Calculated properties

r2SCAN run on ordered AlP0.5As0.5 [R-3m, no. 166], on the lattice of Ga2PAs finished: mean nearest-neighbor separation = 2.365 angstrom, mean bond length between the Al site and its 4 nearest neighbours = 2.444 angstrom
PBEsol run on Ni2PdAl [P4/mmm, no. 123], on the lattice of PdPt2Al finished: mean nearest-neighbor separation = 2.724 angstrom, mean bond length between the Ni site and its 12 nearest neighbours = 2.732 angstrom
r2SCAN run on Hg3Sn2Se5 [I4/mmm], on the lattice of Pb3Sn2Se5 finished: mean nearest-neighbor separation = 2.906 angstrom, mean bond length between the Hg site and its 6 nearest neighbours = 3.046 angstrom
r2SCAN run on MgCu2SiSe4 [Pmn21], +4.5% biaxial strain in the (010) plane, other dimensions held finished: mean nearest-neighbor separation = 2.411 angstrom, distance from silicon to the closest atom in its first coordination shell = 2.322 angstrom, longest Si–neighbour distance in the first coordination sphere = 2.357 angstrom
r2SCAN+rVV10 run on MoSeTe [P3m1, no. 156], on the lattice of MnSeTe finished: mean nearest-neighbor separation = 2.641 angstrom, mean bond length between the Mo site and its 6 nearest neighbours = 2.672 angstrom
r2SCAN run on Ag2TcF6 [P-3m1], on the lattice of Na2TcF6 finished: mean nearest-neighbor separation = 2.065 angstrom, mean bond length between the Ag site and its 3 nearest neighbours = 2.519 angstrom
r2SCAN run on Rb2N2F [C2/m, no. 12], +3.6% shear strain between [001] and [010] finished: mean nearest-neighbor separation = 2.142 angstrom, distance from rubidium to the closest atom in its first coordination shell = 2.788 angstrom, longest Rb–neighbour distance in the first coordination sphere = 3.220 angstrom
r2SCAN run on Sr4Ni3As [Pmm2], on the lattice of Sr4Ni3P finished: mean nearest-neighbor separation = 2.672 angstrom, mean bond length between the As site and its 2 nearest neighbours = 2.326 angstrom
PBEsol run on ordered AgAl0.5Ga0.5O2 [C2/m, no. 12], on the lattice of Ag2CrGaO4 finished: mean nearest-neighbor separation = 2.000 angstrom, mean bond length between the Al site and its 6 nearest neighbours = 1.955 angstrom
r2SCAN run on Mg2Hf2SbAs [Cmcm], +1% biaxial strain in the (001) plane, other dimensions held finished: mean nearest-neighbor separation = 2.852 angstrom, distance from magnesium to the closest atom in its first coordination shell = 2.828 angstrom, longest Mg–neighbour distance in the first coordination sphere = 3.278 angstrom
r2SCAN run on ordered Mg0.5Zn0.5Pt3 [Fm-3m, no. 225], -2.4% biaxial strain in the (111) plane, other dimensions held finished: mean nearest-neighbor separation = 2.699 angstrom, distance from magnesium to the closest atom in its first coordination shell = 2.699 angstrom, longest Mg–neighbour distance in the first coordination sphere = 2.744 angstrom
HSE06 run on Ga4AlInN6 [Cmmm, no. 65], +1.6% uniaxial strain along [001], other dimensions held finished: mean nearest-neighbor separation = 2.072 angstrom, distance from gallium to the closest atom in its first coordination shell = 1.996 angstrom, longest Ga–neighbour distance in the first coordination sphere = 2.178 angstrom
PBEsol run on TmCuGe [P63mc, no. 186], +2.4% uniaxial strain along [11-20], other dimensions held finished: mean nearest-neighbor separation = 2.606 angstrom, distance from copper to the closest atom in its first coordination shell = 2.437 angstrom, longest Cu–neighbour distance in the first coordination sphere = 2.464 angstrom
PBEsol run on MgMnW2O8 [P2, no. 3], spins up-up-down finished: mean nearest-neighbor separation = 1.883 angstrom
r2SCAN+rVV10 run on MoVTe4 [P-3m1], +2% biaxial strain in the (0001) plane, other dimensions held finished: mean nearest-neighbor separation = 2.735 angstrom, distance from molybdenum to the closest atom in its first coordination shell = 2.746 angstrom, longest Mo–neighbour distance in the first coordination sphere = 2.747 angstrom
r2SCAN run on Fe3Co4Mn3 [P3m1, no. 156], on the lattice of Fe3Co4Pd3 finished: mean nearest-neighbor separation = 2.540 angstrom, mean bond length between the Mn site and its 12 nearest neighbours = 2.631 angstrom